DFT results

AcPt3 (space group No. 221) / r2SCAN / density 16.97 g/cm³ / energy above competing phases 249 meV/atom / cohesive energy 5.89 eV/atom / states at Fermi level 0.57 per eV per atom
NaCrO(AsO4) (space group No. 15) / r2SCAN / density 4.21 g/cm³ / energy above competing phases 3 meV/atom / cohesive energy 4.57 eV/atom / states at Fermi level 0.08 per eV per atom
Pu2Ga (space group P63/mmc) / r2SCAN / density 12.65 g/cm³ / energy above competing phases 41 meV/atom / cohesive energy 3.51 eV/atom / states at Fermi level 0.94 per eV per atom
NiAs-type VP (space group P63/mmc) / r2SCAN / density 4.86 g/cm³ / cohesive energy 4.95 eV/atom / states at Fermi level 0.381 per eV per atom [experiment: density = 5 g/cm³ (specific gravity)]
HfTi4N4 (space group C2/m) / r2SCAN+rVV10 / density 7.16 g/cm³ / energy above competing phases 52 meV/atom / cohesive energy 6.89 eV/atom / states at Fermi level 0.56 per eV per atom
Fe3ZnB2 (space group No. 12) / r2SCAN / density 7.31 g/cm³ / energy above competing phases 42 meV/atom / cohesive energy 4.81 eV/atom / states at Fermi level 0.42 per eV per atom
Ti5VC5 (space group No. 12) / PBEsol / density 5.04 g/cm³ / energy above competing phases 66 meV/atom / states at Fermi level 0.38 per eV per atom
MgCdZn2S4 (space group No. 121) / r2SCAN+rVV10 / density 3.84 g/cm³ / energy above competing phases 31 meV/atom / cohesive energy 3.42 eV/atom
Ag4Zn7In4SbTe16 (space group No. 82) / HSEsol / density 5.83 g/cm³ / energy above competing phases 79 meV/atom
KLiO (space group No. 64) / r2SCAN / density 2.36 g/cm³ / energy above competing phases 10 meV/atom / cohesive energy 3.32 eV/atom
Mo2SeS3 (space group No. 156) / r2SCAN+rVV10 / density 5.44 g/cm³ / energy above competing phases 7 meV/atom / cohesive energy 4.91 eV/atom
Sr6P3N (space group No. 14) / r2SCAN / density 3.59 g/cm³ / energy above competing phases 38 meV/atom / cohesive energy 3.69 eV/atom
BaIn6 (space group No. 125) / r2SCAN / density 6.56 g/cm³ / energy above competing phases 36 meV/atom / cohesive energy 2.68 eV/atom / states at Fermi level 0.27 per eV per atom
beta-nickel diarsenate / r2SCAN / density 4.97 g/cm³ / energy above competing phases 38 meV/atom / cohesive energy 4.45 eV/atom
Sn7SbO16 (space group No. 71) / r2SCANh / density 6.88 g/cm³ / energy above competing phases 41 meV/atom
HgIn4Te2Se (space group P2/m) / r2SCAN+rVV10 / density 7.46 g/cm³ / energy above competing phases 48 meV/atom / cohesive energy 2.72 eV/atom / states at Fermi level 0.37 per eV per atom
Y2ZrN3 (space group No. 164) / PBEsol / density 6.48 g/cm³ / energy above competing phases 6 meV/atom / states at Fermi level 0.18 per eV per atom
scheelite zirconium orthogermanate / r2SCAN+rVV10 / density 6.04 g/cm³ / energy above competing phases -12 meV/atom / cohesive energy 6.42 eV/atom
Bi3InS6 (space group R3m) / r2SCAN / density 5.90 g/cm³ / energy above competing phases 38 meV/atom / cohesive energy 3.16 eV/atom
Pt3Au2 (space group No. 166) / r2SCAN / density 20.15 g/cm³ / energy above competing phases 26 meV/atom / cohesive energy 4.75 eV/atom / states at Fermi level 0.89 per eV per atom
Pd2Se3 (space group Pmmn) / r2SCAN+rVV10 / density 6.31 g/cm³ / energy above competing phases 35 meV/atom / cohesive energy 3.71 eV/atom
tetragonal TlInSe2 (space group I4/mcm) / r2SCAN+rVV10 / density 7.11 g/cm³ / energy above competing phases -41 meV/atom / cohesive energy 3.27 eV/atom [experiment: density = 7.18 g/cm³ (tetragonal, single crystal, 293 K)]
AgGeSiP3 (space group Cm) / r2SCAN / density 4.15 g/cm³ / energy above competing phases 23 meV/atom / states at Fermi level 0.04 per eV per atom
SbAs (space group R3m) / r2SCAN+D4 / density 6.30 g/cm³ / energy above competing phases -8 meV/atom / states at Fermi level 0.09 per eV per atom [experiment: SbAs (allemontite, R-3m): density = 6 g/cm³]
Cu2HgGeSe3S (space group No. 8) / r2SCAN+rVV10 / density 6.31 g/cm³ / energy above competing phases 11 meV/atom / cohesive energy 3.34 eV/atom
Sn2Te2Se (space group No. 166) / r2SCAN+rVV10 / density 6.37 g/cm³ / energy above competing phases 13 meV/atom / cohesive energy 3.22 eV/atom / states at Fermi level 0.40 per eV per atom
SrGa2Te2Se2 (space group No. 66) / r2SCAN+rVV10 / density 5.08 g/cm³ / energy above competing phases 30 meV/atom / cohesive energy 3.66 eV/atom
Cd31MoO16Te16 (space group C2) / r2SCAN / density 6.41 g/cm³ / energy above competing phases 174 meV/atom / cohesive energy 2.65 eV/atom / states at Fermi level 0.04 per eV per atom
PdSi29N40 (space group No. 1) / r2SCAN / density 3.34 g/cm³ / energy above competing phases 85 meV/atom / cohesive energy 5.88 eV/atom
CsPd4Bi12 (space group No. 204) / r2SCAN+rVV10 / density 10.41 g/cm³ / energy above competing phases -3 meV/atom / cohesive energy 3.12 eV/atom / states at Fermi level 0.53 per eV per atom
Zr4GeSi7 (space group P-1) / r2SCAN / density 5.18 g/cm³ / energy above competing phases 11 meV/atom / cohesive energy 5.59 eV/atom / states at Fermi level 0.21 per eV per atom
Tl2Hg3S4 (space group No. 15) / r2SCAN+rVV10 / density 8.26 g/cm³ / energy above competing phases -10 meV/atom / cohesive energy 2.45 eV/atom